Computed values

r2SCAN+rVV10 run on free-standing (001) slab of monoclinic (P21/c) ZrO2 with 6 cation layers, 2×1 cell, bare, 1 Si_Zr per 54 Å² cell, dopants in the middle layers (remark: not checked against measurements; the doped film is only metastable) finished: average effective coordination number of Si = 4.0, ⟨d_bond⟩ of Si = 1.665 Å, average Bader charge on the silicon atoms = 3.20 e, average change in bond vectors far from the dopants = 0.15 Å